DFT results

Within DFT-HSE06, a neutral Al-site vacancy (V(Al)) (8-fold site) in Al3CuRu2 in P4/nmm, no. 129 (24-atom cell, from the pure elements) (remark: doubtful: it includes the strain energy of another functional's geometry) is found to have an E_form of 2.60 eV. A neutral S antisite on the Sn site (S(Sn)) in Sn4PbS5 in I4, no. 79 (30-atom cell, from the pure elements) was studied in DFT-HSE06 (remark: doubtful: it includes the strain energy of another functional's geometry), where its E_form equals 0.80 eV. A neutral Sr-site vacancy (V(Sr)) in HgSrO2 in R-3m, no. 166 (28-atom cell, from the pure elements) was studied in MACE-MPA-0+D3(BJ) (machine-learned potential), where its E_form equals 8.08 eV. Within DFT-r2SCAN, a neutral Sb antisite on the vanadium site (Sb(V)) in Pd6VSb in P4/mmm, no. 123 (32-atom cell, from the pure elements) is found to have an E_form of -0.24 eV. A neutral O-site vacancy (V(O)) in InSr2BaO in P4/mmm, no. 123 (30-atom cell, from the pure elements) was studied in DFT-r2SCAN, where its E_form equals 6.51 eV. A neutral Ga antisite on the P site (Ga(P)) (site 1 of 5) in Ga6P5Sb in P3m1, no. 156 (48-atom cell, from the pure elements) was studied in DFT-r2SCAN (remark: doubtful), where its E_form equals 1.58 eV. A neutral Au-on-Ag antisite (site 1 of 2) in PdAuAg6 in P-6m2 (24-atom cell, from the pure elements) was studied in DFT-HSE06 (remark: doubtful: it includes the strain energy of another functional's geometry), where its E_form equals -0.11 eV. A neutral Mg interstitial in Mg14GaSn in Amm2 (32-atom cell, from the pure elements) was studied in mBEEF (remark: doubtful: it includes the strain energy of another functional's geometry), where its E_form equals 1.41 eV. Within DFT-r2SCAN, a neutral As antisite on the Sb site (As(Sb)) (site 1 of 3) in Ga3In5As5Sb3 in Cm, no. 8 (48-atom cell, from the pure elements) is found to have an E_form of -0.58 eV. Within DFT-HSE06, a neutral La-site vacancy (V(La)) in WLa2O6 in P21/c, no. 14 (36-atom cell, from the pure elements) is found to have an E_form of 13.11 eV. A neutral Sr interstitial (Sr(i)) in Zn2Sr2Sb2O in P63/mmc, no. 194 (42-atom cell, from the pure elements) was studied in PET-OMat-S (machine-learned potential), where its E_form equals 0.97 eV. A neutral Ti-site vacancy (V(Ti)) in TiSiGe in Fdd2, no. 43 (36-atom cell, from the pure elements) was studied in DFT-PBEsol, where its E_form equals 3.71 eV. Within DFT-HSE06, a neutral S antisite on the Se site (S(Se)) (site 3 of 4) in Ge8S3Se5 in P1, no. 1 (32-atom cell, from the pure elements) (remark: doubtful: it includes the strain energy of another functional's geometry) is found to have an E_form of -0.09 eV. Within BLYP, a neutral S-site vacancy (V(S)) (site 2 of 3) in PtSn3S7Te in R3m, no. 160 (24-atom cell, from the pure elements) (remark: doubtful: it includes the strain energy of another functional's geometry) is found to have an E_form of 0.73 eV. Within DFT-PBEsol, a neutral Co-site vacancy (V(Co)) in Al6CuCo in Pmmm, no. 47 (32-atom cell, from the pure elements) is found to have an E_form of 1.39 eV. Within DFT-PBEsol, neutral interstitial H (H(i)) in Y2Mg3Si3N8 in Pm, no. 6 (32-atom cell, from the pure elements) is found to have an E_form of 0.35 eV.